DFT results

compound; space group; functional; volume [A^3/atom]
TaWS3Se; Cm; r2SCAN+D3(BJ); 19.3
Cu2TiF6; P-31m; DFT (PBEsol); 11.7
SrCaMo2O8; I-4; PET-OMat-S (machine-learned potential); 14.3
PbSn2ZnSe4; P2/m; DFT (r2SCAN); 25.7
ordered Ta0.25Nb0.75Fe3; Im-3m; SevenNet-0 (machine-learned potential); 13.0
BiSb3Te3S3; Pm; DFT (PBEsol); 29.5
Sr2CuSb; I4/mmm; DFT (LDA); 27.6
Fe5PtPd4; P4/mmm; EAM (force field); 13.2
Y6Rh2Al5InGe4; Amm2; DFT (PBEsol); 19.5
Nb4W2SiGe3; Amm2; DFT (PBEsol); 15.7
CdZnGe2As4; I-4; hybrid DFT (HSE06); 24.0
Hf2PdCu; P4/mmm; PET-MAD-S 1.6 (machine-learned potential); 17.4